Computed values

With r2SCAN+rVV10 shifted to the HSE06 gap, we obtain for C₉H₈INO₂S (P1̄) an onset of direct absorption at 1 per μm of 3.76 eV, a calculated onset above band gap of 0.18 eV, an onset of direct absorption at 10 per μm of 3.77 eV, a direct absorption at 589 nm of 0.00 per μm and an efficiency of an ideal solar cell 0.5 μm thick by direct absorption of 0.4 %.

Calculations on MgMn₂P₂O₈ (Amm2) with r2SCAN+U shifted to the HSE06 gap yield an onset of direct absorption at 1 per μm of 5.72 eV, a calculated onset above band gap of 1.01 eV, an onset of direct absorption at 10 per μm of 7.23 eV, a direct absorption at 589 nm of 0.00 per μm and an efficiency of an ideal solar cell 0.5 μm thick by direct absorption of 0.0 %.